| crystal | symmetry | case | functional | remark | result |
|---|---|---|---|---|---|
| amorphous Al2O3 with 7.2 OH per nm² | - | C atom (in C8H25N4Zr; bonded to 3 H and N; one of 8 alike) of reacted Zr(NMe2)4 (turned into C8H25N4Zr (with H from the slab, on O)), coverage 0.45 per nm² | PBEsol ΔSCF on r2SCAN+rVV10 geometries | not checked against measurements; one small patch, and a learned potential made the glass; the surface is metastable, as it has a lower form; other products may be lower | C 1s BE shift relative to the average over 8 C atoms with 3 H and one N neighbor in free Zr(NMe2)4 molecules -0.55 eV |
| bare Mo(110) | - | C atom (bonded to H, C and 2 Co, and to 3 Mo of the surface) of intact adsorbed dicobalt hexacarbonyl tert-butylacetylene, coverage 0.65 per nm² | r2SCAN ΔSCF on r2SCAN+rVV10 geometries | not checked against measurements; partly dissociated, with a bond stretched by over 18% | core-level C 1s binding-energy shift (relative to C bonded to H, C and 2 Co in gaseous CCTBA, after adding the adsorbate-free surface's work function) -1.26 eV; initial-state part of the C 1s shift (relative to C bonded to H, C and 2 Co in gaseous CCTBA, after adding the adsorbate-free surface's work function) 1.04 eV; final-state (screening) part of the C 1s shift (relative to C bonded to H, C and 2 Co in gaseous CCTBA, after adding the adsorbate-free surface's work function) -2.30 eV |
| silanol-terminated SiO₂ (α-cristobalite, (101) face) with 4.9 single ≡Si–OH sites per nm² | - | C atom (in a molecule with no bond to the surface; bonded to 3 H and Si; one of 3 alike) of intact adsorbed SiMe3(OEt), adsorption density 0.61 nm⁻² | HSE06 ΔSCF on r2SCAN+rVV10 geometries | not checked against measurements | core-level C 1s binding-energy shift (relative to C bonded to 3 H and Si in gaseous SiMe3(OEt)) -0.09 eV |
| hydroxylated monoclinic HfO₂(1̄11) surface (2.3 terminal OH/nm², 2.3 bridging OH/nm²) | - | C atom (in C7H11NZr; bonded to 3 H and N; one of 2 alike) of the adsorbed product of the step O-H* + O-Zr(C5H5)(NMe2)2* → (O)2Zr(C5H5)(NMe2)* + HNMe2 (earlier: ZrCp(NMe2)3 binds at O-H and loses NMe2 as HNMe2), adsorption density 0.76 nm⁻² | PBEsol ΔSCF on r2SCAN+rVV10 geometries | not checked against measurements; the product may have lower forms | C 1s BE shift vs. C bonded to 3 H and N in ZrCp(NMe2)3(g) -0.51 eV |
| uncovered (0001) face of ruthenium | - | C atom (in C2H6N; bonded to 3 H and N; one of 2 alike) of the adsorbed product of the step SiMe3(NMe2) → SiMe3* + NMe2*, adsorption density 0.99 nm⁻² | r2SCAN ΔSCF on r2SCAN+rVV10 geometries | not checked against measurements; the product may have lower forms | core-level C 1s binding-energy shift (relative to C bonded to 3 H and N in gaseous SiMe3(NMe2), after adding the adsorbate-free surface's work function) -0.84 eV; initial-state C 1s CLS (ref.: C bonded to 3 H and N in gas-phase DMATMS, work function Φ of the adsorbate-free surface added) 1.89 eV |
| uncovered (110) face of tungsten | - | C atom (bonded to 3 H and C; one of 2 alike) of intact adsorbed AlMe2(OiPr), adsorption density 0.88 nm⁻² | RPBE ΔSCF on r2SCAN+rVV10 geometries | not checked against measurements; at best metastable, as a reacted form is lower | core-level C 1s binding-energy shift (relative to C bonded to 3 H and C in gaseous AlMe2(OiPr), after adding the adsorbate-free surface's work function) -0.76 eV |
| (2×1)-reconstructed Si₀.₅Ge₀.₅(100) with each dimer atom capped by a single Cl | - | C atom (bonded to 2 C and N) of intact adsorbed aniline, adsorption density 0.82 nm⁻² | r2SCAN ΔSCF on r2SCAN+rVV10 geometries | not checked against measurements; one random arrangement of the alloy | ΔEB(C 1s) relative to C bound to N and 2 C in aniline(g) 0.13 eV; initial-state part of the C 1s shift (relative to C bonded to N and 2 C in gaseous aniline) 1.71 eV; final-state (screening) part of the C 1s shift (relative to C bonded to N and 2 C in gaseous aniline) -1.58 eV |
| zincblende InP | No. 216 | P(In)-C(P) associate, charge +1, atom: C with 1 P at 1.78 Å and 3 In at 2.36 Å, part of the defect | r2SCAN ΔSCF | such values missed their lab check; one k-point can split like atoms by about 0.3 eV | C 1s BE shift referenced to the carbon-on-phosphorus defect with charge -1 1.34 eV; initial-state term of ΔEB(C 1s) (reference: C on the P site, defect charge -1) 1.22 eV; final-state relaxation contribution to the C 1s BE shift (reference: C on the P sublattice at charge -1) 0.12 eV |
| uncovered (111) face of platinum | - | C atom (in CH3; bonded to 3 H, and to Pt of the surface; one of 2 alike) of reacted GaMe3 (split into CH3Ga (on Pt) and 2 × CH3 (on Pt)), adsorption density 0.94 nm⁻² | RPBE ΔSCF on r2SCAN+rVV10 geometries | not checked against measurements; other products may be lower | work-function-corrected C 1s BE shift (adsorbate-free surface Φ added) relative to C coordinated to 3 H and one Ga in trimethylgallium (TMG) vapor -0.97 eV |
| 4H-SiC | P63mc | As on Si's site next to Ge on Si's site, 4H polytype, charge +1, on the Si site with 4 C at 1.88 to 1.89 Å and the Si site with 4 C at 1.89 to 1.90 Å, atom: C with 2 Si at 1.89 Å, 1 As at 1.91 Å and 1 Ge at 1.98 Å, 1.9 Å from the defect | PBEsol ΔSCF on r2SCAN geometries | such values missed their lab check | C 1s binding energy shift with respect to the corresponding site in the pristine bulk 1.10 eV; C 1s core-level binding energy shift relative to the average over C sites in the perfect crystal 1.07 eV |
| SiO2 on 4H-SiC(1-100) | - | C atom (bonded to 1 C at 1.33 Å and 3 Si at 1.97 to 1.99 Å; bonded to the added C; 0.2 Å into the 4H-SiC from the interface) at interstitial C (charge 0; 1.0 Å into the amorphous SiO2 from the interface) in a stack | r2SCAN ΔSCF on HSE06 geometries | atoms' shifts narrowly missed their lab check; one small model of the interface; includes a wider rearrangement of the stack; atoms move off their sites | C 1s binding energy shift with respect to the same atom without the defect 0.83 eV |
| clean RuAl(110) | - | C atom (bonded to 3 H and C) of intact adsorbed EtNH2, adsorption density 1.00 nm⁻² | PBEsol ΔSCF on r2SCAN+rVV10 geometries | not checked against measurements | core-level C 1s binding-energy shift (relative to C bonded to 3 H and C in gaseous EtNH2, after adding the adsorbate-free surface's work function) -0.97 eV |